Computed values

Ca-Ti-Ga compound CaTiGa (space group #129) by vdW-DF3-opt2 -> volume 22.4 Å³/atom
In2B3N5 (space group #119), at 2 GPa by HSE06 -> volume 8.9 Å³/atom
RbClF (space group #139) by r²SCAN -> volume 24.6 Å³/atom
Ag2CuIn (space group Pmm2) by SCAN+rVV10 (remark: doubtful: it relaxed to a cell whose proportions differ from the given one's by over 8%) -> volume 16.6 Å³/atom
TiZrSnS2Se4 (space group Cm) by r2SCAN+D3(BJ) -> volume 23.9 Å³/atom
mercury zinc sulfide (HgZnS2) (space group #156) by PET-OMAD-S (machine-learned potential) -> volume 22.1 Å³/atom
yttrium copper telluride (Y2CuTe) (space group #160) by HSE06 -> volume 26.8 Å³/atom
Mg4SbPN6 (space group #8) by PET-OMAD-S (machine-learned potential) -> volume 12.2 Å³/atom
Cs-K-Al-Pb compound CsKAl2Pb2 (space group #99) by HSE06 -> volume 35.1 Å³/atom
GaLuRb2Br5Cl (space group #1) by HSE06 -> volume 36.5 Å³/atom
CaZn7O8 (space group P3m1), +2.25% biaxial strain in the (10-10) plane by r²SCAN -> volume 12.6 Å³/atom
Cu2Y2Zn2As3P (space group #8), +1% biaxial strain in the (001) plane by HSE06 -> volume 19.5 Å³/atom